Computed values

We ran HSE06 at r²SCAN's lattice on interstitial Li in wurtzite GaN (charge +1, C3v symmetry, local vibrational mode: the highest of 2, 2-fold degenerate, in a phonon gap) (remark: its lab check passed, but had no case like this) and found that its harmonic wavenumber is 516 cm⁻¹. We ran HISS on a Si–vacancy defect pair (Si(Al)–V(Al)) in wurtzite AlN (spin-polarized, total moment 2 μB at charge state +2 and 3 μB at charge state +1, not the lowest-energy structure but a metastable one at charge state +2) (remark: may be a broken-symmetry spin state; the spin is unsure; the pair isn't bound at some charges; such values missed their lab check) and found that its vertical photoluminescence energy for electron capture at charge +2 is 5.00 eV and its vertical optical transition energy for hole ionization at q = +2 is 1.61 eV. We ran rev-vdW-DF2 on the reaction HCOOH* → HCO* + OH* on Ru(0001) precovered with 2.5 acac per nm² (1.59 nm² cell, acac: acetylacetonate) (remark: this method missed its lab check on clean surfaces' barriers; any barrier to entering the layer is left out) and found that its apparent activation barrier, referenced to the gas-phase reactant is -0.54 eV. We ran HISS on substitutional O on the N site near the interface of Si₃N₄ on the polar faces of GaN (distance from interface 1 3.9 Å, within GaN, (0001) Ga-face in contact with Si₃N₄) (remark: one site in one model; shallow levels aren't counted) and found that its equilibrium defect charge state across the full band gap of GaN is 1 e.